Calculated properties

Formula; Case; Functional; Remark; Equilibrium trap charge state with the Fermi level at E_v of Al0.25Ga0.75N [e]; Stable charge state for the Fermi level at the Al0.25Ga0.75N conduction band minimum [e]
interstitial H at the interfaces of SiO2 on both polar surfaces of Al0.25Ga0.75N; 1.0 Å into the amorphous SiO2 from interface 1, the metal face, (0001), of Al0.25Ga0.75N against SiO2, bonded to 1 O at charge +1, bonded to 1 Ga at charge -1; TASK; "one site in one model; shallow levels aren't counted"; 1; -1
interstitial H at the interfaces of Si3N4 on both polar surfaces of Al0.25Ga0.75N; 2.0 Å into the Al0.25Ga0.75N from interface 2, the N face, (000-1), of Al0.25Ga0.75N against Si3N4, bonded to 1 N at charge +1, bonded to 3 Al at charge -1; HISS; "one site in one model; shallow levels aren't counted"; 1; -1